Simulation summary

r²SCAN predicts that CaNi3ZnAl (space group P2/m, monoclinic) (remark: metallic, and in good metals electrons carry most of the heat) has a Wiedemann–Franz electronic thermal conductivity at 300 K of 49 W/m-K, a bulk/shear modulus ratio of 1.94, a speed of longitudinal sound waves of 5.73 km/s, a transverse sound velocity of 3.17 km/s, an average elastic wave velocity v_m of 3.53 km/s, a Θ_D of 429 K and a lower limit of lattice thermal conductivity of 1.1 W/m-K.

r²SCAN gives SrZn2InGa (space group Imm2, orthorhombic) (remark: metallic, and in good metals electrons carry most of the heat) a Wiedemann–Franz electronic thermal conductivity at 300 K of 49 W/m-K, a bulk/shear modulus ratio of 1.54, a speed of longitudinal sound waves of 4.11 km/s, a transverse sound velocity of 2.43 km/s, an average elastic wave velocity v_m of 2.69 km/s, a Θ_D of 286 K and a lower limit of lattice thermal conductivity of 0.64 W/m-K.

r²SCAN predicts that ScFeGe (space group P-62m, hexagonal) (remark: metallic, and in good metals electrons carry most of the heat) has a carrier thermal conductivity LσT at 300 K calculated with PBEsol of 2.0 W/m-K, a bulk/shear modulus ratio of 1.51, a speed of longitudinal sound waves of 5.97 km/s, a transverse sound velocity of 3.54 km/s, an average elastic wave velocity v_m of 3.92 km/s, a Θ_D of 460 K and a lower limit of lattice thermal conductivity of 1.1 W/m-K.

r²SCAN predicts that ZrZn2Ge2 (space group Cmcm, orthorhombic) (remark: metallic, and in good metals electrons carry most of the heat) has a Wiedemann–Franz electronic thermal conductivity at 300 K of 21 W/m-K, a bulk/shear modulus ratio of 2.10, a speed of longitudinal sound waves of 4.92 km/s, a transverse sound velocity of 2.66 km/s, an average elastic wave velocity v_m of 2.96 km/s, a Θ_D of 346 K and a lower limit of lattice thermal conductivity of 0.88 W/m-K.

r²SCAN gives Nb3C2As (space group P63/mmc) (remark: metallic, and in good metals electrons carry most of the heat) a carrier thermal conductivity LσT at 300 K calculated with PBEsol of 13 W/m-K, a bulk/shear modulus ratio of 1.96, a speed of longitudinal sound waves of 6.90 km/s, a transverse sound velocity of 3.80 km/s, an average elastic wave velocity v_m of 4.24 km/s, a Θ_D of 533 K and a lower limit of lattice thermal conductivity of 1.4 W/m-K.

r²SCAN+rVV10 gives CaLa2Te3 (space group P-3m1, trigonal) (remark: metallic, and in good metals electrons carry most of the heat) an electronic thermal conductivity at 300 K from the Wiedemann–Franz law (r2SCAN) of 12 W/m-K, a bulk/shear modulus ratio of 2.00, a speed of longitudinal sound waves of 3.85 km/s, a transverse sound velocity of 2.11 km/s, an average elastic wave velocity v_m of 2.35 km/s, a Θ_D of 218 K and a lower limit of lattice thermal conductivity of 0.43 W/m-K.

r²SCAN gives Ti4AgAl5 (space group P4/mmm, tetragonal) (remark: metallic, and in good metals electrons carry most of the heat) a Wiedemann–Franz electronic thermal conductivity at 300 K of 32 W/m-K, a bulk/shear modulus ratio of 1.78, a speed of longitudinal sound waves of 6.83 km/s, a transverse sound velocity of 3.87 km/s, an average elastic wave velocity v_m of 4.30 km/s, a Θ_D of 507 K and a lower limit of lattice thermal conductivity of 1.3 W/m-K.

r²SCAN predicts that SrRh2P2 (space group I4/mmm, tetragonal) (remark: metallic, and in good metals electrons carry most of the heat) has a Wiedemann–Franz electronic thermal conductivity at 300 K of 20 W/m-K, a bulk/shear modulus ratio of 2.31, a speed of longitudinal sound waves of 4.83 km/s, a transverse sound velocity of 2.53 km/s, an average elastic wave velocity v_m of 2.83 km/s, a Θ_D of 319 K and a lower limit of lattice thermal conductivity of 0.79 W/m-K.